an O vacancy near the interface of SiO2 deposited on the polar faces of Al0.25Ga0.75N (1.0 Å into the amorphous SiO2 from interface 1, the metal face, (0001), of Al0.25Ga0.75N against SiO2, total charge 0, reaction: the O vacancy + H2 → 2 H on its cations) was studied in r²SCAN (remark: one path at one site in one model; not checked against measurements), where its ETS − EFS equals 1.33 eV.